{"formula": "fluorinated bixbyite Y2O3(111), with 3.1 bridging F per nm², after adsorbing 4.1 HF per nm²", "case": "1.94 nm² cell", "xc": "rev-vdW-DF2//r²SCAN+rVV10", "remark": "a rebuilt layer, which a real surface needn't reach", "vacuum potential energy step change from the unmodified surface, relative to the deep-slab potential [eV]": -0.95}
{"formula": "HCl/m-WO3(001) at a coverage of 2.8 HCl per nm², starting from the clean surface", "case": "1.08 nm² surface cell", "xc": "RPBE//r²SCAN+rVV10", "vacuum potential energy step change from the unmodified surface, relative to the deep-slab potential [eV]": 0.16}
{"formula": "surface obtained from bare rutile GeO2(110) by removing 2.8 O per nm² and incorporating 2 Cl for every O lost", "case": "1.07 nm² surface cell", "xc": "HSE06//r²SCAN+rVV10", "remark": "sensitive to the slab's thickness", "vacuum potential energy step change from the unmodified surface, relative to the deep-slab potential [eV]": 0.02}
{"formula": "HF-loaded (1.0 per nm²) GaN(10-10) with one NH2 bound to each top Ga and one H bound to each top N", "case": "0.99 nm² surface cell", "xc": "r²SCAN+rVV10", "vacuum potential energy step change from the unmodified surface, relative to the deep-slab potential [eV]": 0.29}
{"formula": "initially clean amorphous InGaZnO4 after adsorption of 6.0 HCl/nm²", "case": "1.16 nm² surface cell", "xc": "rev-vdW-DF2//r²SCAN+rVV10", "remark": "a rebuilt layer, which a real surface needn't reach; one patch of a glass that a learned potential made", "vacuum potential energy step change from the unmodified surface, relative to the deep-slab potential [eV]": 0.34}
{"formula": "TiO2-terminated (001) face of tetragonal SrTiO3, bare to begin with, after each of 0.8 O per nm² is replaced by 2 Cl", "case": "1.21 nm² surface cell", "xc": "r²SCAN+rVV10", "vacuum potential energy step change from the unmodified surface, relative to the deep-slab potential [eV]": 0.80}
{"formula": "(0001)-oriented AlN with OH (θ = 0.75) and H2O (θ = 0.25) preadsorbed on separate top Al atoms, plus HF adsorbed at an areal density of 6.0 × 10¹⁴ cm⁻²", "case": "1.00 nm² surface cell", "xc": "rev-vdW-DF2//r²SCAN+rVV10", "remark": "a rebuilt layer, which a real surface needn't reach; the polar slab has an unscreened field; the starting surface has a lower form", "vacuum potential energy step change from the unmodified surface, relative to the deep-slab potential [eV]": 1.24}
{"formula": "rearranged fluorinated (0001) surface of hexagonal La2O3, with F, after O → 2 F exchange at 5.0 O per nm²", "case": "1.20 nm² surface cell", "xc": "HSE06//r²SCAN+rVV10", "vacuum potential energy step change from the unmodified surface, relative to the deep-slab potential [eV]": 0.66}
{"formula": "initially bare diamond(100), with symmetric dimers (2×1), after adsorbing 4.0 HF per nm²", "case": "1.01 nm² surface cell", "xc": "rev-vdW-DF2//r²SCAN+rVV10", "remark": "r2SCAN+rVV10 missed its lab check on level shifts; r2SCAN+rVV10's magnetism here may be an artefact", "vacuum potential energy step change from the unmodified surface, relative to the deep-slab potential [eV]": -0.28}
{"formula": "initially bare amorphous HfO2, after adsorbing 5.0 HBr per nm²", "case": "1.20 nm² cell", "xc": "RPBE//r²SCAN+rVV10", "remark": "a rebuilt layer, which a real surface needn't reach; one patch of a glass that a learned potential made", "vacuum potential energy step change from the unmodified surface, relative to the deep-slab potential [eV]": 0.41}
{"formula": "initially bare α-Al2O3(1-102), after adsorbing 4.1 HBr per nm²", "case": "1.22 nm² cell", "xc": "r²SCAN+rVV10", "vacuum potential energy step change from the unmodified surface, relative to the deep-slab potential [eV]": 1.88}